The neutral Va_Rb defect in F5Pd2Rb (Imma, orthorhombic) (vs. pure elements, 32 atoms/cell) was studied in r²SCAN, where its E_f equals 4.3 eV.
SSnTe (R3m, rhombohedral) was studied in r²SCAN, where its density of electronic states g(E) within roughly 0.4 eV on either side of the Fermi level equals 0.231 states/eV per atom.
Within HSE, CFeGe2MnSc2 (010) (Cm, monoclinic) (thickness t = 7.3 Å) is found to have a density of electronic states g(E) within roughly 0.2 eV on either side of the Fermi level of 0.302 states/eV per atom, a DOS spin polarization near E_F of 31.24 % and a largest atomic spin magnetic moment of 3.004 μ_B.
Within HSE, Co2Sc5 (001) (C2/c, monoclinic) (thickness t = 12.6 Å) (remark: doubtful: it includes the strain energy of another functional's geometry) is found to have a specific surface energy of 1.4 J/m².
Within LDA, Fe2MoPt3 (110) (P4/mmm, tetragonal) (thickness t = 5.7 Å) is found to have a net spin moment of 1.1 Bohr magnetons per atom.
Within optB86b-vdW, the Nb_Al defect (11-fold site) in Al3Cu2 (P-3m1, trigonal) (1 in every 18 substituted) is found to have a density of electronic states g(E) within roughly 0.4 eV on either side of the Fermi level of 0.315 states/eV per atom.
The (100) surface of Sc4CNO2 (I4/mmm) (9.0 Å film) was studied in HISS, where its density of electronic states g(E) within roughly 0.2 eV on either side of the Fermi level equals 0.143 states/eV per atom.
AgF4K3 (P6_3/mmc, hexagonal) was studied in PET-MAD-S 1.6 (machine-learned potential), where its E_form equals -2.5 eV atom⁻¹.
AsCa2Cu2Sb (P-6m2, hexagonal) was studied in GGA-PBEsol, where its min. optical phonon freq. at Γ (imag. as negative) equals 50.67 cm⁻¹.
Within GGA-PBEsol, Al substituting for Sn in RhSn2 (Fm-3m) (1 in 16) is found to have a substitution energy of -0.1 eV.
Br6IrNaRb2 (11-20) (P-3m1, trigonal) (thickness t = 11.0 Å) was studied in GGA-PBEsol, where its E_vac − E_CBM equals 3.8 eV.
Within GGA-PBEsol, the (100) surface of Zn3SSeTe (Imm2) (4.0 Å film) is found to have an E_vac − E_CBM of 3.3 eV.